Calculated properties

Within r2SCAN+rVV10 with HSE06 band edges, monolayer GaSe on Pd(111) (remark: this method failed a lab check: a barrier's change between two contacts, against spectra) is found to have an n-SBH of 1.218 eV and a p-SBH of 1.77 eV. the CuAu-I-type MnPt (110)/monoclinic Bi$_2$In$_4$S$_9$ (001) interface was studied in r2SCAN+rVV10, where its shortest interfacial contact distance equals 2.42 Å and its interfacial dipole equals 0.07 eV. CuZn (110)/Ta$_3$N$_5$ (110) was studied in r2SCAN+rVV10, where its interfacial separation equals 1.79 Å. In the lab, CuCl (F-43m) shows a band gap of 3.43 eV (zincblende, direct, Gamma6-Gamma7). CuCl (space group F-43m) was studied in HSE, where its theoretical E$_g$^SOC equals 2.36 eV.